Computed values

With r2SCAN, we obtain for Ti3RhPdIn3 (space group P-6) a states at the Fermi level per eV per atom of its element (Ti 3d) of 1.26, a states at the Fermi level per eV per atom of its element (Rh 4d) of 0.59, a states at the Fermi level per eV per atom of its element (Pd 4d) of 0.26, a states at the Fermi level per eV per atom of its element (In 5s) of 0.044 and a states at the Fermi level per eV per atom of its element (In 5p) of 0.20.
Calculations on LaRhPdIn (space group P-6m2) with r2SCAN yield a states at the Fermi level per eV per atom of its element (La 5d) of 0.71, a states at the Fermi level per eV per atom of its element (La 4f) of 0.056, a states at the Fermi level per eV per atom of its element (Rh 4d) of 0.38, a states at the Fermi level per eV per atom of its element (Pd 4d) of 0.16, a states at the Fermi level per eV per atom of its element (In 5s) of 0.045 and a states at the Fermi level per eV per atom of its element (In 5p) of 0.47.
Calculations on NbVB4 (space group Immm, No. 71) with r2SCAN yield an absorption of a small sphere in water (400 to 700 nm) of 20 μm²/μm³ and an absorption of a small sphere in water (700 to 1350 nm) of 3.1 μm²/μm³.
Calculations on La2Mg16Ga (space group R3m, No. 160) with r2SCAN yield a calculated band gap of 0.00 eV.